Ca3Mg5C16 (space group Fmmm) / HSE06 / theoretical density: 2.066 g/cc / ⟨d_NN⟩: 1.594 angstrom / lattice parameter a: 10.30 angstrom / lattice parameter b: 11.06 angstrom / c: 12.26 angstrom / average bond length from Mg to its 2 closest atoms: 2.160 angstrom
N2SSe2Y4 (space group C2/m) / r2SCAN / theoretical density: 4.752 g/cc / ⟨d_NN⟩: 2.389 angstrom / lattice parameter a: 13.26 angstrom / lattice parameter b: 3.904 angstrom / c: 10.07 angstrom / conventional-cell β: 129.7 °
Nb3VB4 (space group Pc) / r2SCAN / theoretical density: 7.125 g/cc / ⟨d_NN⟩: 2.115 angstrom / lattice parameter a: 4.489 angstrom / lattice parameter b: 4.489 angstrom / c: 8.914 angstrom / conventional-cell β: 104.6 °
AgCr4Se6Te2Zn (space group R3m) / r2SCAN / theoretical density: 5.834 g/cc / ⟨d_NN⟩: 2.532 angstrom / lattice parameter a: 7.646 angstrom / c: 18.72 angstrom / average bond length from Te to its 4 closest atoms: 2.695 angstrom / average bond length from Se to its 4 closest atoms: 2.547 angstrom
Ge8SiSn5 (space group Cm) / r2SCAN / theoretical density: 5.336 g/cc / ⟨d_NN⟩: 2.530 angstrom / lattice parameter a: 14.01 angstrom / lattice parameter b: 4.225 angstrom / c: 12.71 angstrom / conventional-cell β: 95.76 °
Co3Fe5Ta8V8 (space group P422) / r2SCAN / theoretical density: 11.39 g/cc / ⟨d_NN⟩: 2.458 angstrom / lattice parameter a: 5.845 angstrom / c: 9.860 angstrom / average bond length from Co to its 10 closest atoms: 2.486 angstrom / average bond length from Fe to its 10 closest atoms: 2.516 angstrom
Al8AsN2P4Sb (space group Fmm2) / r2SCAN / theoretical density: 3.174 g/cc / ⟨d_NN⟩: 2.248 angstrom / lattice parameter a: 7.528 angstrom / lattice parameter b: 7.558 angstrom / c: 20.76 angstrom / average bond length from Sb to its 4 closest atoms: 2.544 angstrom
Ag5Al6Au3 (space group Amm2) / PBEsol / theoretical density: 9.498 g/cc / ⟨d_NN⟩: 2.680 angstrom / lattice parameter a: 4.830 angstrom / lattice parameter b: 4.830 angstrom / c: 19.37 angstrom / average bond length from Au to its 10 closest atoms: 2.790 angstrom
BaI6S3Sr5 (space group Cm) / HSE06+D3 / theoretical density: 4.107 g/cc / ⟨d_NN⟩: 3.148 angstrom / lattice parameter a: 7.840 angstrom / lattice parameter b: 13.58 angstrom / c: 11.19 angstrom / conventional-cell β: 103.5 °
Bi2MnZr6 (space group P-62m) / PBEsol / theoretical density: 8.776 g/cc / ⟨d_NN⟩: 2.834 angstrom / lattice parameter a: 7.844 angstrom / c: 3.623 angstrom / average bond length from Bi to its 11 closest atoms: 3.144 angstrom
Li4MgCdCo2N4 (space group Pm) / r2SCAN (remark: not the ground state) / theoretical density: 4.542 g/cc / ⟨d_NN⟩: 2.057 angstrom / lattice parameter a: 6.094 angstrom / lattice parameter b: 3.506 angstrom / c: 6.132 angstrom / conventional-cell β: 109.2 °
TaMo3Rh2Co2 (space group Fmm2) / PBEsol / theoretical density: 12.00 g/cc / ⟨d_NN⟩: 2.617 angstrom / lattice parameter a: 5.402 angstrom / lattice parameter b: 7.532 angstrom / c: 10.78 angstrom / average bond length from Mo to its 12 closest atoms: 2.682 angstrom
HgS4Zn3 (space group P6_3mc) / r2SCAN / theoretical density: 5.184 g/cc / ⟨d_NN⟩: 2.364 angstrom / lattice parameter a: 7.782 angstrom / c: 6.412 angstrom / average bond length from Zn to its 4 closest atoms: 2.343 angstrom / average bond length from Hg to its 4 closest atoms: 2.545 angstrom
In4NiPd3Sr4 (space group Pm) / r2SCAN / theoretical density: 6.695 g/cc / ⟨d_NN⟩: 2.913 angstrom / lattice parameter a: 7.592 angstrom / lattice parameter b: 4.562 angstrom / c: 8.505 angstrom / conventional-cell β: 90.33 °
F2H4HfK2 (space group Amm2) / r2SCAN / theoretical density: 4.387 g/cc / ⟨d_NN⟩: 2.155 angstrom / lattice parameter a: 3.270 angstrom / lattice parameter b: 11.07 angstrom / c: 6.247 angstrom / mean shortest distance from H to any other atom: 2.012 angstrom
CsRb3Cd2Sn2Te8 (space group P222) / HSE06 / theoretical density: 5.034 g/cc / ⟨d_NN⟩: 3.032 angstrom / lattice parameter a: 7.516 angstrom / lattice parameter b: 9.049 angstrom / c: 9.081 angstrom / average bond length from Rb to its 10 closest atoms: 3.842 angstrom
AgAlSc (space group P-62c) / r2SCAN / theoretical density: 5.343 g/cc / ⟨d_NN⟩: 2.742 angstrom / lattice parameter a: 7.435 angstrom / c: 7.003 angstrom / average bond length from Ag to its 9 closest atoms: 2.811 angstrom
AsBaO8PTi (space group P3) / r2SCAN / theoretical density: 4.168 g/cc / ⟨d_NN⟩: 1.747 angstrom / lattice parameter a: 5.023 angstrom / c: 7.640 angstrom / average bond length from P to its 4 closest atoms: 1.536 angstrom
Ba3Pd2PtMn3Ga3 (space group Cm) / r2SCAN / theoretical density: 6.624 g/cc / ⟨d_NN⟩: 2.748 angstrom / lattice parameter a: 7.763 angstrom / lattice parameter b: 13.45 angstrom / c: 6.293 angstrom / conventional-cell β: 114.3 °
hexagonal Li3Sb (space group P6_3/mmc) / PBEsol / theoretical density: 3.072 g/cc / ⟨d_NN⟩: 2.680 angstrom / average bond length from Sb to its 11 closest atoms: 2.873 angstrom; vs experiment: density = 2.96 g/cm³ (hexagonal, calculated density)
RhRuZr2 (space group Amm2) / r2SCAN / theoretical density: 9.005 g/cc / ⟨d_NN⟩: 2.695 angstrom / lattice parameter a: 4.442 angstrom / lattice parameter b: 3.283 angstrom / c: 19.55 angstrom / average bond length from Rh to its 11 closest atoms: 2.928 angstrom
BiPTe3 (space group C2/m) / r2SCAN+D3(BJ) / theoretical density: 6.598 g/cc / ⟨d_NN⟩: 2.772 angstrom / lattice parameter a: 14.59 angstrom / lattice parameter b: 4.132 angstrom / c: 10.52 angstrom / conventional-cell β: 98.43 °
Cu6In2Pd6Sn (space group C2/m) / r2SCAN / theoretical density: 10.29 g/cc / ⟨d_NN⟩: 2.624 angstrom / lattice parameter a: 8.494 angstrom / lattice parameter b: 11.99 angstrom / c: 6.056 angstrom / conventional-cell β: 134.3 °
Ca2NNaSe (space group P4/mmm) / r2SCAN / theoretical density: 3.155 g/cc / ⟨d_NN⟩: 2.523 angstrom / average bond length from Na to its 2 closest atoms: 2.283 angstrom